DFT results

wurtzite ZnO with Li on 16.7% of the cation sites and Al on 16.7% of the cation sites, stress-free, one quasi-random Zn32Li8Al8O48 cell / r2SCAN+rVV10 (remark: not checked against measurements) / lattice constant a: 3.183 Å / lattice constant c: 5.083 Å
zinc blende AlN with compensating cation and N vacancies on 2.08% and 2.08% of their respective sites, fully relaxed Al47N47 supercell / DFT (LDA) / lattice constant a: 4.353 Å
layered hexagonal (held flat) GaN with Sc on 16.7% of the cation sites, clamped to the wurtzite phase's (0001) plane at -3% biaxial strain, one quasi-random Ga40Sc8N48 cell / DFT (LDA) (remark: not checked against measurements) / lattice constant a: 3.112 Å / lattice constant c: 5.698 Å
polar orthorhombic (Pca21) HfO2 with Y on 12.5% of the cation sites and Ta on 12.5% of the cation sites, stress-free, one quasi-random Hf24Y4Ta4O64 cell / DFT-HSE06 (remark: not checked against measurements) / lattice constant a: 5.262 Å / lattice constant b: 5.054 Å / lattice constant c: 5.085 Å